DFT results

Compound	Symmetry	Case	Functional	Average DOS within approximately ±0.4 eV of the Fermi level [states/eV per atom]
Ge₃C₂	I4̄m2, No. 119	In replacing Ge (site 1 of 4), 8.33% In	r2SCAN+SOC	0.081